Calculated properties

Calculations on Sn2Sc2S5 (P-3m1) with SOGGA (remark: doubtful: it includes the strain energy of another functional's geometry) yield a formation energy of -1.2 eV per atom.